Simulation summary

*CH2CHCH2 + *O → *CH2CCH2 + *OH on Mo(321)
functional: harmonic transition-state theory on RPBE//rev-vdW-DF2
log10 of the forward rate constant in s⁻¹ (200 °C, per site at unit coverages): -5.3
log10 of the forward rate constant in s⁻¹ (300 °C, per site at unit coverages): -2.1
log10 of the forward rate constant in s⁻¹ (400 °C, per site at unit coverages): 0.1
log10 of the backward rate constant in s⁻¹ (300 °C, per site at unit coverages): 5.1

amorphous Si3N4 with 4.3 NH2 and 4.3 NH per 100 Å² of surface, reaction N-[C6H12BO2]* + MoO2Cl2 → N-MoOCl2(O[C6H12BO2])* at a full inhibitor layer of pinacolborane (bound by HBpin + H* → BC6H12O2* + H2; 1.7 per nm²), less one molecule per cell,, 1.16 nm² cell, gas at 10 Pa
functional: transition-state theory on rev-vdW-DF2//r2SCAN+rVV10
remark: not checked against measurements; its edge-sharing tetrahedra may be unusually reactive; one patch of a glass that a learned potential made; the slab has a lower form; with estimated vibrations
log10 of the rate constant of the reaction from the adsorbed state in s⁻¹ (400 °C): -3.5